Simulation summary

At the r2SCAN+rVV10 level, a surface Al atom (bonded to 3 O, and to S of the adsorbate; 1.7 Å below the adsorbate-free surface's top heavy atom) beside reacted atomic S (turned into HOS (with OH from the slab, on Al)) on OH-terminated amorphous Al₂O₃ (7.2 OH nm⁻²) (adsorption density 0.90 nm⁻²) (remark: one small patch, and a learned potential made the glass; the surface is metastable, as it has a lower form; other products may be lower) shows a shortest Al–O bond length of 1.75 Å, a longest Al–O bond length of 1.83 Å and a surface–adsorbate Al–S bond length of 2.25 Å.